Calculated properties

r²SCAN+rVV10 gives D022 AlNi₃ a formation energy per atom of -0.36 eV/atom. Experimentally, AlNi3 (L1_2, Pm-3m) has a formation enthalpy of -36.6 kcal/mol.

r2SCAN meta-GGA predicts that K2TiTeO6 (space group Fm-3m) has a formation energy per atom of -2.09 eV/atom.

r2SCAN meta-GGA predicts that rhombohedral ordered In₀.₅Ga₀.₂₅Al₀.₂₅As (space group R3m) has a formation energy per atom of -0.44 eV/atom.

r2SCAN meta-GGA gives tetragonal Zn₂Ga₂Mg (space group I4/mmm) a formation energy per atom of -0.05 eV/atom.

DFT-LDA predicts that tetragonal Fe₂Na₂OS₂ (space group I4/mmm) (remark: doubtful: it includes the strain energy of another functional's geometry) has a formation energy per atom of -0.86 eV/atom.

r²SCAN+D3(BJ) predicts that cubic Ga₄YSr (space group F-43m) has a formation energy per atom of -0.52 eV/atom.

SOGGA11 gives ScGaF6 (space group Fm-3m) a formation energy per atom of -3.07 eV/atom.

DFT (PBEsol) predicts that cubic Ni₄PdCr (space group F-43m) (remark: not the ground state) has a formation energy per atom of 0.10 eV/atom.